{"formula": "C49 ZrSi2(001) grown on trigonal HfSe2(0001)", "xc": "r2SCAN+rVV10", "remark": "this method failed a lab check: work of separation", "work of separation [J/m²]": 0.503}
{"formula": "cubic ScPt(110) grown on cubic RbCaF3(110), lattice match 4", "xc": "r2SCAN+rVV10", "remark": "this method failed a lab check: work of separation", "work of separation [J/m²]": 1.12}
{"formula": "Mn solute in Cu", "xc": "DFT (r2SCAN)", "slope of the stacking-fault energy [mJ/m² per at.%]": -0.413, "stacking-fault energy of the pure metal [mJ/m²]": 51.1, "volume added per dissolved atom [Å³]": 3.48}
{"formula": "CsCl-type YbPd(110) grown on cubic Ge(110)", "xc": "r2SCAN+rVV10", "remark": "this method failed a lab check: work of separation", "work of separation [J/m²]": 2.34}
{"formula": "P4/mmm FePt(001) on Fm-3m TiC(100)", "xc": "r2SCAN+rVV10", "work of separation [J/m²]": 3.52, "shortest distance across [Å]": 2.00, "contact potential [eV]": -0.0860}
{"formula": "rhombohedral TlErS2(0001)/orthorhombic Pb3O4(110) heterointerface", "xc": "r2SCAN+rVV10 with HSE06 band edges", "remark": "4f levels left out", "valence offset (film less substrate) [eV]": 1.46, "conduction offset (film less substrate) [eV]": 1.53}
{"formula": "F-43m NbFeSb(110) on I-42d CuInSe2(101), fit 2", "xc": "r2SCAN+rVV10", "work of separation [J/m²]": 1.64, "shortest distance across [Å]": 2.32, "interface dipole [eV]": -0.849}
{"formula": "rhombohedral Bi2GeTe4(0001)/monoclinic BiVO4(010) heterointerface", "xc": "r2SCAN+rVV10 with HSE06 band edges", "valence offset (film less substrate) [eV]": 2.48, "conduction offset (film less substrate) [eV]": -0.316}
{"formula": "monolayer WSe2 on Co(0001)", "xc": "r2SCAN+rVV10 with HSE06 band edges", "remark": "this method failed a lab check: a barrier's change between two contacts, against spectra", "electron barrier [eV]": 0.723, "hole barrier [eV]": 1.03}
{"formula": "GaSe(0001) [P6_3/mmc] grown on rhombohedral Sb2Te3(0001)", "xc": "r2SCAN+rVV10", "work of separation [J/m²]": 0.222, "shortest distance across [Å]": 3.72, "interface dipole [eV]": -0.0472}
{"formula": "bcc Mo(110) grown on orthorhombic Ag3Sn(100)", "xc": "r2SCAN+rVV10", "work of separation [J/m²]": 3.15, "shortest distance across [Å]": 2.80, "contact potential [eV]": 0.157}
{"formula": "hexagonal NbB2(10-11) grown on cubic HfN(100)", "xc": "r2SCAN+rVV10", "work of separation [J/m²]": 2.34, "shortest distance across [Å]": 2.38, "contact potential [eV]": 2.24}
{"formula": "Li/Si(110) interface", "xc": "r2SCAN with HSE06 band edges", "electron barrier [eV]": 0.294, "hole barrier [eV]": 0.825}
{"formula": "cubic LiZn(111) grown on TiSi2(010) [Fddd]", "xc": "r2SCAN+rVV10", "work of separation [J/m²]": 1.82, "shortest distance across [Å]": 2.36, "contact potential [eV]": -1.41}
{"formula": "I4/mmm In(101) on R-3m CuFeO2(01-12)", "xc": "r2SCAN+rVV10", "remark": "this method failed a lab check: work of separation", "work of separation [J/m²]": 0.884}
{"formula": "half-Heusler LiZnP(110) grown on cubic InP(100), lattice match 2", "xc": "r2SCAN+rVV10", "work of separation [J/m²]": 0.752, "shortest distance across [Å]": 2.51, "interface dipole [eV]": -0.520}
{"formula": "half-Heusler LiZnN(100) grown on pyrochlore Gd2Ti2O7(100)", "xc": "r2SCAN+rVV10", "work of separation [J/m²]": 2.13, "shortest distance across [Å]": 1.78, "interface dipole [eV]": -0.0975}
{"formula": "tetragonal BaHfN2(001)/cubic KMgF3(110) heterointerface, lattice match 3", "xc": "r2SCAN+rVV10 with HSE06 band edges", "valence offset (film less substrate) [eV]": 7.63, "conduction offset (film less substrate) [eV]": -0.0302}
{"formula": "α-ThSiO4(110)/wurtzite-stannite Cu2ZnSiS4(110) heterointerface, lattice match 2", "xc": "r2SCAN+rVV10 with HSE06 band edges", "valence offset (film less substrate) [eV]": -3.39, "conduction offset (film less substrate) [eV]": 0.716}
{"formula": "cubic Si(111)/rhombohedral YOF(0001) heterointerface, lattice match 3", "xc": "r2SCAN+rVV10 with HSE06 band edges", "valence offset (film less substrate) [eV]": 3.98, "conduction offset (film less substrate) [eV]": -1.57}
{"formula": "tetragonal LiOH(001)/cubic Si(100) heterointerface", "xc": "r2SCAN+rVV10 with HSE06 band edges", "valence offset (film less substrate) [eV]": -1.41, "conduction offset (film less substrate) [eV]": 3.66}
{"formula": "orthorhombic BaI2(101)/monoclinic Ag2ZnSiO4(010) heterointerface", "xc": "r2SCAN+rVV10 with HSE06 band edges", "valence offset (film less substrate) [eV]": 0.151, "conduction offset (film less substrate) [eV]": 1.87}
{"formula": "interface between a-Si0.7Be0.3O1.7 and GaN", "xc": "DFT (r2SCAN)", "remark": "a learned potential made the glass", "insulator density [g/cm³]": 2.25, "insulator's optical permittivity": 2.23}
{"formula": "Ti4GaC3 MAX phase", "xc": "DFT (r2SCAN)", "net magnetic moment [μB/atom]": 0.00}
{"formula": "orthorhombic TiSi(001) grown on orthorhombic FeP2(010)", "xc": "r2SCAN+rVV10", "remark": "this method failed a lab check: work of separation", "work of separation [J/m²]": 2.17}
{"formula": "P4/nmm WO3(001) on Cmcm Ta3N5(110)", "xc": "r2SCAN+rVV10", "work of separation [J/m²]": 0.670, "shortest distance across [Å]": 2.15, "interface dipole [eV]": 0.431}
{"formula": "P63/mmc Ti2AlN(0001) on F-43m BN(111)A, fit 4", "xc": "r2SCAN+rVV10 with HSE06 band edges", "remark": "this method failed a lab check: a barrier's change between two metals on one substrate", "electron barrier [eV]": 3.18, "hole barrier [eV]": 2.62}
{"formula": "CF/BiOI van der Waals heterostructure", "xc": "r2SCAN+rVV10", "binding energy [meV/Å²]": 11.6, "spacing [Å]": 3.21, "interface dipole [eV]": -0.0745}
{"formula": "film of L12 ScRh3(110) on tetragonal CuAlS2(101)", "xc": "r2SCAN+rVV10 with HSE06 band edges", "remark": "this method failed a lab check: a barrier's change between two metals on one substrate", "electron barrier [eV]": 1.73, "hole barrier [eV]": 1.40}
{"formula": "orthorhombic perovskite SrRuO3(101) grown on cubic BN(100)", "xc": "r2SCAN+rVV10", "shortest distance across [Å]": 1.36, "interface dipole [eV]": -0.00840}
{"formula": "interface between a-Zr0.6Si0.4O2 and 4H-SiC", "xc": "r2SCAN with hybrid band edges", "remark": "a learned potential made the glass; this method failed a lab check: barrier for electrons", "electron barrier [eV]": 1.02}
{"formula": "tetragonal W5Si3(110) grown on tetragonal AlInAs2(100) [zincblende (110)]", "xc": "r2SCAN+rVV10", "remark": "this method failed a lab check: work of separation", "work of separation [J/m²]": 2.36}